{"compound": "Rb9BaCu2Sb4 (rubidium barium copper antimonide)", "space_group": "P1, #1", "system": "dopant pair: middle", "method": "DFT (r2SCAN)", "remark": "doubtful: it includes the strain energy of another functional's geometry", "pair interaction energy E_int (negative values indicate attraction) [eV]": -0.837}
{"compound": "Fe3Nb3SO11", "space_group": "P1, #1", "system": "distant dopant pair", "method": "SCAN+rVV10", "remark": "not the ground state; doubtful: it includes the strain energy of another functional's geometry", "pair interaction energy E_int (negative values indicate attraction) [eV]": -0.601}
{"compound": "Nb8FeCo7Si8 (niobium iron cobalt silicide)", "space_group": "Fmm2, #42", "system": "short dopant–dopant distance", "method": "r2SCAN+rVV10", "pair interaction energy E_int (negative values indicate attraction) [eV]": 0.092}
{"compound": "Rb4Sn2Te9I", "space_group": "Cm, #8", "system": "short dopant–dopant distance", "method": "vdW-DF-cx", "remark": "doubtful: it includes the strain energy of another functional's geometry", "pair interaction energy E_int (negative values indicate attraction) [eV]": 0.460}
{"compound": "Mg-Ag-Zn-Ga compound Mg4Ag4Zn7Ga", "space_group": "C2/m, #12", "system": "short dopant–dopant distance", "method": "hybrid DFT (HSE06)", "remark": "doubtful: it includes the strain energy of another functional's geometry", "pair interaction energy E_int (negative values indicate attraction) [eV]": 0.030}
{"compound": "Na2ZrGe2SO6", "space_group": "P-1", "system": "middle pair", "method": "r2SCAN+D3(BJ)", "pair interaction energy E_int (negative values indicate attraction) [eV]": -0.686}
{"compound": "ordered Cs2TlRhBr0.5Cl5.5", "space_group": "Pm, #6", "system": "dopant pair: middle", "method": "DFT (r2SCAN)", "pair interaction energy E_int (negative values indicate attraction) [eV]": -0.005}
{"compound": "Sc2PdPt8Bi", "space_group": "I4/mmm", "system": "middle pair", "method": "hybrid DFT (HSE06)", "remark": "doubtful: it includes the strain energy of another functional's geometry", "pair interaction energy E_int (negative values indicate attraction) [eV]": -0.001}
{"compound": "Nb-Mo-Rh compound Nb8MoRh7", "space_group": "Fmmm, #69", "system": "short dopant–dopant distance", "method": "hybrid DFT (HSE06)", "remark": "doubtful: it includes the strain energy of another functional's geometry", "pair interaction energy E_int (negative values indicate attraction) [eV]": -0.346}
{"compound": "Ba10Sr5O13Br2", "space_group": "P1", "system": "far pair", "method": "r2SCAN+SOC", "remark": "doubtful: it includes the strain energy of another functional's geometry", "pair interaction energy E_int (negative values indicate attraction) [eV]": 0.166}
{"compound": "Ca4Ta4SO13", "space_group": "Pmma, #51", "system": "distant dopant pair", "method": "r2SCAN+rVV10", "remark": "doubtful: it includes the strain energy of another functional's geometry", "pair interaction energy E_int (negative values indicate attraction) [eV]": 0.416}
{"compound": "Ti-Mo-Rh compound Ti4MoRh11", "space_group": "Amm2, #38", "system": "short dopant–dopant distance", "method": "DFT (LDA)", "remark": "doubtful: it includes the strain energy of another functional's geometry", "pair interaction energy E_int (negative values indicate attraction) [eV]": 0.056}